intermetallic Ti2Al5 (C2/m, no. 12) | HSE06 hybrid DFT | density of states within about 0.2 eV of the Fermi level 0.417 states/eV per atom
YAP (AlYO3), Ge-on-O substitution (Ge_O) (5-fold site), 1 of 24 replaced | HSE06 hybrid DFT (remark: doubtful: a label or description may not fit the structure that was computed) | mean distance from the doped site to its 2 nearest neighbours 2.177 Å
(11-20)-oriented intermetallic Co6PdNi surface (P3m1, no. 156), slab thickness = 3.8 Å | r²SCAN+rVV10 | density of states within about 0.2 eV of the Fermi level 0.830 states/eV per atom | spin polarisation near the Fermi level -72.17 % | largest spin moment on one atom 2.218 μB
barium vanadium fluoride BaVF6 (R-3m, no. 166), (11-20) slab, slab thickness = 7.4 Å | HISS | ionization energy 9.7 eV
scandium zinc silicide Sc2Zn2Si (C2/m, no. 12) | DFT-LDA | density of states within about 0.4 eV of the Fermi level 0.629 states/eV per atom
indium aluminum antimonide InAl5Sb6 (Pm, no. 6), neutral vacant Sb site (Va_Sb) (site 5 of 6), supercell size: 24 atoms | r²SCAN+rVV10 (remark: doubtful) | net spin moment of the cell 0.332 μB | largest spin moment on one atom 0.029 μB
Rb2CaBr4 (C2/m), Te substituting for Br (next to 2 Ca), 1 in 20 | DFT (PBEsol) | net spin moment of the cell 1 μB
nickel copper fluoride NiCuF6 (R-3, no. 148), (11-20) slab, slab thickness = 9.7 Å | r²SCAN+rVV10 (remark: doubtful: the run may have ended in a false, metastable or unconverged electronic or spin state) | magnetic moment 0.4 μB per atom
CaYAgIn (F-43m), neutral Ag vacancy, 32-atom cell, from the pure elements | optB86b-vdW (remark: doubtful: it includes the strain energy of another functional's geometry) | formation energy 1.2 eV
Ti3Mo2Ni (P4/mmm), Hf substituting for Mo, 1 in 8 | HSE06 hybrid DFT | density of states within about 0.4 eV of the Fermi level 0.825 states/eV per atom
La2YScO6 (R3), Ba substituting for La (site 2 of 2), 1 in 6 | r2SCAN meta-GGA | substitution energy 4.4 eV
Cd2BaRb2SeS3 (Cm, no. 8) | r2SCAN meta-GGA | energy of mixing from Rb2BaCd2Se4 and Rb2BaCd2S4 in the C2/m structure 7.444 meV/atom
intermetallic FeNi5 (Pmmm, no. 47) | DFT (PBEsol) | formation energy 0.0 eV per atom
strontium calcium gold silicide SrCaAuSi3 (Fmmm, no. 69), As-on-Si substitution (As_Si) (site 1 of 2), 1 of 12 replaced | r²SCAN+SOC | density of states within about 0.4 eV of the Fermi level 0.226 states/eV per atom
intermetallic CaMg2Pd9 (P4/mmm, no. 123) | HSE06 hybrid DFT | density of states within about 0.4 eV of the Fermi level 0.555 states/eV per atom
hafnium zirconium gold antimonide Hf3Zr3AuSb2 (P-62m, no. 189), (10-10) slab, slab thickness = 6.7 Å | r2SCAN meta-GGA | surface energy 1.8 J/m²